Calculated properties

r²SCAN run on Th4Ge3Bi (I4/mmm), (100) surface finished: E_ad (intact NH3, r2SCAN) = -1.08 eV
r²SCAN run on Zr6C5N (C2/m, no. 12), (131) facet finished: E_ad (intact NH3, r2SCAN) = -0.81 eV
r²SCAN run on HfCu6Zn2Ga4 (Immm), (010) surface finished: E_ad (intact NH3, r2SCAN) = -1.23 eV
r²SCAN run on LuNiSn (Pnma), (101) surface finished: E_ad (intact NH3, r2SCAN) = -1.23 eV
r²SCAN run on Sc6As5Se (P-6m2, no. 187), (10-10) facet finished: E_ad (intact NH3, r2SCAN) = -1.31 eV
r²SCAN run on LaSi (Cmcm), (010) surface finished: E_ad (intact NH3, r2SCAN) = -0.66 eV
r²SCAN run on Ga7Al9SiAs15 (R3m, no. 160), (10-11) facet finished: E_ad (intact NH3, r2SCAN) = -1.56 eV
r²SCAN run on Hf3Ta2C5 (R-3m, no. 166), (10-110) facet finished: E_ad (intact NH3, r2SCAN) = -0.99 eV
r²SCAN run on delta-FeAl3Si2 (Pbcn, no. 60), (110) facet finished: E_ad (intact NH3, r2SCAN) = -1.11 eV
r²SCAN run on Y10Ga2TeS7 (Pm, no. 6), (010) facet finished: E_ad (intact NH3, r2SCAN) = -1.03 eV
r²SCAN run on TaMn7Si8 (R3, no. 146), (01-12) facet finished: E_ad (intact NH3, r2SCAN) = -1.09 eV
r²SCAN run on Y5AlTe4 (C2/m, no. 12), (31-2) facet finished: E_ad (intact NH3, r2SCAN) = -1.07 eV
r²SCAN run on Sc3TaN4 (Cmmm, no. 65), (201) facet finished: E_ad (intact NH3, r2SCAN) = -0.71 eV
r²SCAN run on Heusler Co2TiSn (Fm-3m, no. 225), (110) facet finished: E_ad (intact NH3, r2SCAN) = -1.11 eV
r²SCAN run on CaY4GaS4 (I4/m, no. 87), (001) facet finished: E_ad (intact NH3, r2SCAN) = -0.96 eV
r²SCAN run on Cu2MnTi3Se8 (R-3m, no. 166), (0001) facet finished: E_ad (intact NH3, r2SCAN) = -1.25 eV
r²SCAN run on ScHf3C4 (Pm-3m, no. 221), (100) facet finished: E_ad (intact NH3, r2SCAN) = -0.89 eV
r²SCAN run on ScCuGe (P-62m, no. 189), (11-21) facet finished: E_ad (intact NH3, r2SCAN) = -1.33 eV
r²SCAN run on Zr5Te4 (I4/m, no. 87), (110) facet finished: E_ad (intact NH3, r2SCAN) = -1.00 eV
r²SCAN run on Na2Ba9Sn3O4 (Cmmm), (010) surface finished: E_ad (intact NH3, r2SCAN) = -0.68 eV
r²SCAN run on CuSc7S6 (R-3), (3-2-12) surface finished: E_ad (intact NH3, r2SCAN) = -0.94 eV
r²SCAN run on ThGeO (Cmcm), (021) surface finished: E_ad (intact NH3, r2SCAN) = -1.04 eV
r²SCAN run on LuCo2Sn (Fm-3m), (110) surface finished: E_ad (intact NH3, r2SCAN) = -1.07 eV
r²SCAN run on UZr3C4 (P2/c, no. 13), (10-1) facet finished: E_ad (intact NH3, r2SCAN) = -0.78 eV